{"formula": "thermal atomic layer deposition of rhodium on Rh(111) with Rh(EtCp)(chd) as the precursor and (CH3)3CNH2 as the co-reactant", "case": "doses: 10 Pa for 2 s then 100 Pa for 10 s, with 5 s purges, chd: 1,3-cyclohexadiene", "xc": "a mean-field microkinetic model on r2SCAN+rVV10//rev-vdW-DF2 (worse than guessing on published processes)", "remark": "this model missed its lab check; the model has no sink for the precursor's carbon, so any that stays limits growth; the slab's lower magnetic state isn't used; no growth of Rh, with solid C favoured; that may be false, as this functional puts deposition too far uphill", "net Rh growth per cycle at 100 °C [atoms/nm²]": 0.00, "net Rh growth per cycle at 200 °C [atoms/nm²]": 0.00, "net Rh growth per cycle at 300 °C [atoms/nm²]": 0.00, "net Rh growth per cycle at 400 °C [atoms/nm²]": 0.00}